Simulation summary

Cs2Au2I5Br (#42) was studied in PBE (remark: doubtful), where its average I nearest-neighbor distance equals 2.685 Å.
Tl2ZnICl3 (#4) was studied in PBE, where its average I nearest-neighbor distance equals 2.663 Å and its average Cl nearest-neighbor distance equals 2.290 Å.
Within LDA, Cs2TiBrI2Cl3 (#8) is found to have an average I nearest-neighbor distance of 2.757 Å and an average Cl nearest-neighbor distance of 2.304 Å.
Within PBE, Cs2PdHgI3Cl3 (#42) is found to have an average I nearest-neighbor distance of 2.658 Å.
Within PBE, Rb2HfI3Cl3 (Fmm2) is found to have an average I nearest-neighbor distance of 2.896 Å.